DFT results

RPBE predicts that Zn at the Σ3 (112)[1-10] symmetric tilt grain boundary in fcc Cu (one solute atom per 0.63 nm²) (remark: the same calculation in r2SCAN missed its lab check) has an impurity segregation energy from substitutional solution in bulk copper, energetically most favourable site (negative if bound) of -0.06 eV.